Computed values

Crystal	System	Functional	Mean length of its Si-Si bonds to the surface (before the kick) [Å]	Si-F bond length within the group (before the kick) [Å]	Total Bader charge of the group (before the kick) [e]
(100) silicon substrate, originally bare with buckled dimers in a p(2×2) pattern, that has taken up 3.4 × 10¹⁴ F atoms cm⁻²	recoil ejection of SiF from the surface, center-of-mass impulse on SiF along the outward normal, with its Si atom 1.52 Å below the highest atom and 3 Si-Si bonds to the substrate, cell area 1.18 nm², T = 0 K	r2SCAN	2.37	1.61	-0.07